First-principles data

LaLuO3 (lanthanum lutetium oxide) (space group No. 156), (11-20) facet, 5.6 Å thick by DFT-HSE06 → IP 4.8 eV
Ta2Nb2AsP3 (space group Pmm2) by PET-MAD-S 1.6 (machine-learned potential) → shear modulus (VRH average) 100.0 GPa, isotropic Young's modulus in the Voigt–Reuss–Hill (VRH) scheme 250.5 GPa, VRH Poisson's ratio 0.253
ScAlN2 (space group No. 141), (001) facet, 4.2 Å thick by DFT-PBEsol → average nearest-neighbor distance 2.047 Å, distance between the top and bottom atomic planes of the slab 2.232 Å, separation of the closest pair of atoms 1.925 Å
In2PSb (space group P3m1), (11-20) surface, 8.9 Å film by DFT-PBE → γ_surf 0.3 J/m2
MgZnSi2O6 (space group No. 146) by r2SCAN+D3(BJ) → calculated maximum bandgap in the neighbourhood of the Fermi energy 5.387 eV, calculated electronic gap between occupied and empty levels 5.387 eV
SnGe3Te4 (space group No. 8), (010) facet, 6.3 Å thick by DFT-HSE06 → electron affinity 4.2 eV
ThCr2Si2-type BaRh2As2 (space group No. 139), platinum substituting for rhodium, with 10% platinum by DFT-r2SCAN → unit-cell parameter a 4.062 Å, lattice parameter c 13.02 Å, average distance from the dopant site to its 4 nearest neighbors 2.516 Å, atomic volume change ΔΩ/Ω_0 0.350 %
Ba2BiPbO6 (space group No. 12) by SevenNet-l3i5 (machine-learned potential) → bulk modulus B 103 GPa
MgZnSiO4 (space group No. 74) by DFT-PBEsol → m_e* 0.34 m_e
InScNBi (space group No. 156), (11-20) facet, 3.6 Å thick by PW91 (remark: doubtful: the cells may differ in a second way, such as a distortion that only some of them made, so their differences needn't come from the stated change) → E_vac − E_F 3.8 eV
Bi2Sb2S3Te3 (space group C2/m) by optB88-vdW → wavenumber of the lowest-lying optical phonon at the Brillouin zone centre (negative if imaginary) -61.99 cm^-1
GaAl2H9 (space group P-3m1) by DFT-PBE → atomic volume 10 A^3/atom